crystal & symmetry & functional & remark & result \\
\hline
LiZrNO & P-6m2 & GGA-PBEsol & without LO-TO splitting & top zone-centre optical mode 580 cm⁻¹ \\
Cd₂Hg₂Mg₂S₅Te & C2 & HSE & - & lattice parameter along the a axis 5.968 Å; lattice parameter b 17.66 Å; unit-cell parameter c 5.967 Å; D_calc 5.085 g/cm³; average nearest-neighbor distance 2.532 Å; lattice parameter β (conventional cell) 90.31 ° \\